r²SCAN predicts that Hf3Co2Cu2Sb4 (P-4m2) has a V/N of 20.0 Å3/atom. r2SCAN+rVV10 predicts that MgCd7Te16 (P-1) has a V/N of 30.6 Å3/atom.